With HSE06, we obtain for Ir on Si's site in 4H-SiC (P63mc) (4H polytype, charge -2, spin 3/2, on the hexagonal site of Si, about C3v symmetry, nucleus: Si with 4 C at 1.83 to 1.90 Å, 3.07 Å from the atom with the most spin, mean of 6 alike) (remark: the isotropic part lacks core polarization) a ²⁹Si principal hyperfine coupling constant (smallest in magnitude) of -4.75 MHz, an intermediate-magnitude principal value of the ²⁹Si hyperfine tensor of -5.12 MHz and a largest-magnitude principal component of A(²⁹Si) of -5.57 MHz.
Calculations on the Sn–F complex (Sn_Ga–Fᵢ) in monoclinic indium gallium zinc oxide (P2/m) (cation-ordered structure, total magnetic moment 1 μB for q = +1 and 0 μB for q = 0) with DD-r2SCAN yield a ΔQ in the one-dimensional configuration coordinate diagram (+1/0) of 5.07 amu^½ Å and a ΔR_max between charge states +1 and 0 of 0.61 Å.
With r2SCAN on HSE06 geometries, we obtain for Mo on In's site next to Si on In's site in bixbyite In2O3 (Ia-3) (charge +2, spin 1, on the In site with 6 O at a mean 2.19 Å and the In site with 6 O at a mean 2.19 Å, about C1 symmetry, nucleus: In with 6 O at 2.12 to 2.33 Å, 3.4 Å from the atom with the most spin) a quadrupolar coupling constant C_Q of ¹¹⁵In of -108 MHz and a spin-up minus spin-down electron count in the atom's Voronoi cell of 0.004 electrons.
With rev-vdW-DF2, we obtain for the reaction TaF5* → TaF4* + F* on Al-terminated Al3Ta(110) precovered with 2.9 C2H5 per nm² (1.4 nm² cell) (remark: this method puts whole depositions too far uphill) a reaction energy with each species adsorbed separately of -0.11 eV.